Simulation summary

Compound; System; Theory; Remark; Result
amorphous phase of In-Ga-Zn-O with 2:1:3 cation stoichiometry; "O atom (bonded to 1 In and 3 Zn; 3.32 Å from the defect) at an O vacancy (charge 0; the missing O was bonded to 2 In and 1 Zn; nearest metals In at 1.7 Å, In at 2.2 Å, Zn at 2.4 Å, In at 3.0 Å and In at 3.1 Å)"; r²SCAN; "such values missed their lab check; a learned potential made the glass"; "quadrupole coupling C_Q of ¹⁷O -1.75 MHz; field-gradient asymmetry η 0.44"
non-crystalline In-Ga oxide of metal composition In:Ga = 1:2; "O atom (bonded to 1 In and 2 Ga; 2.86 Å from the defect) at interstitial H (charge -1; as H on metal; nearest metals Ga at 1.6 Å, Ga at 2.2 Å, Ga at 2.6 Å, In at 2.8 Å and Ga at 3.1 Å)"; HSE06 on r2SCAN geometries; "such values missed their lab check; a learned potential made the glass; usually not the lowest form at this charge"; quadrupole coupling C_Q of ¹⁷O 4.36 MHz
non-crystalline In-Zn oxide of metal composition In:Zn = 1:2; "O atom (bonded to 3 In and 1 Zn; to 2 In and 1 Zn without the defect; 3.97 Å from the defect) at interstitial H (charge -1; as a hydroxyl; nearest metals In at 2.4 Å, Zn at 2.5 Å, Zn at 2.5 Å, In at 2.6 Å and Zn at 3.4 Å)"; r²SCAN; "such values missed their lab check; a learned potential made the glass; it may ionize in a larger cell; metals trap two of the electrons, and in HSE06 such forms are almost never as stable as charge +1; the sign means little, as η is near 1"; "quadrupole coupling C_Q of ¹⁷O -1.66 MHz; field-gradient asymmetry η 0.98"
non-crystalline Ga-Zn oxide of metal composition Ga:Zn = 2:1; "O atom (bonded to 2 Ga and 1 Zn; 3.07 Å from the defect) at interstitial H (charge +1; as a hydroxyl; nearest metals Ga at 2.3 Å, Ga at 2.4 Å, Ga at 2.6 Å, Zn at 2.6 Å and Zn at 3.0 Å)"; LAK on r2SCAN geometries; "such values missed their lab check; a learned potential made the glass"; quadrupole coupling C_Q of ¹⁷O 4.98 MHz